Simulation summary

W2V2S5Te3 (space group Pm), neutral W-on-V antisite (5-fold site), 24-atom cell; PBEsol+DMFT; max. long-lived d moment (PM state) 0.417 μ_B; largest instantaneous d-shell magnetic moment 1.877 μ_B
Ni3RuY2P4 (space group P-4m2), S_P defect (site 2 of 3), on 1 of 16 sublattice sites; PBEsol+DMFT; max. long-lived d moment (PM state) 0.150 μ_B; largest instantaneous d-shell magnetic moment 1.466 μ_B
InMn4Zr (space group F-43m), W_Zr defect, on 1 of 4 sublattice sites; PBEsol+DMFT; max. long-lived d moment (PM state) 2.408 μ_B; largest instantaneous d-shell magnetic moment 2.970 μ_B
Ru3HfC (space group R-3m); PBEsol+DMFT; max. long-lived d moment (PM state) 0.078 μ_B; largest instantaneous d-shell magnetic moment 1.522 μ_B; quasiparticle mass enhancement factor m*/m_b 1.177
Ni2IrSb6 (space group P-31m); PBEsol+DMFT; max. long-lived d moment (PM state) 0.026 μ_B; largest instantaneous d-shell magnetic moment 0.970 μ_B; quasiparticle mass enhancement factor m*/m_b 1.039
Ti2WNbO8 (space group Cmm2), v_Ti^0 defect (site 2 of 2), calculated in a cell of 24 atoms; PBEsol+DMFT; max. long-lived d moment (PM state) 0.191 μ_B; largest instantaneous d-shell magnetic moment 1.389 μ_B
wolframite-type MoNiO4(001), 9.7 Å thin film; PBEsol+DMFT (remark: not the ground state); max. long-lived d moment (PM state) 1.834 μ_B; largest instantaneous d-shell magnetic moment 1.888 μ_B
L12 FePt3 (space group Pm-3m), Sc substituting for Fe, 1 in 8; PBEsol+DMFT (remark: not the ground state); max. long-lived d moment (PM state) 2.939 μ_B; largest instantaneous d-shell magnetic moment 3.069 μ_B
Rh6CoPt2 (space group C2/m); PBEsol+DMFT; max. long-lived d moment (PM state) 1.226 μ_B; largest instantaneous d-shell magnetic moment 1.819 μ_B; quasiparticle mass enhancement factor m*/m_b 1.622
Cr3As (space group Pm-3n); PBEsol+DMFT; max. long-lived d moment (PM state) 0.209 μ_B; largest instantaneous d-shell magnetic moment 1.963 μ_B
CoPt3Ni2 (space group C2/m), (100) surface, 19.4 Å film; PBEsol+DMFT; max. long-lived d moment (PM state) 1.583 μ_B; largest instantaneous d-shell magnetic moment 1.919 μ_B; quasiparticle mass enhancement factor m*/m_b 2.640
tetrataenite (FeNi), Re_Ni defect, x_Re = 25%; PBEsol+DMFT; max. long-lived d moment (PM state) 1.547 μ_B; largest instantaneous d-shell magnetic moment 2.261 μ_B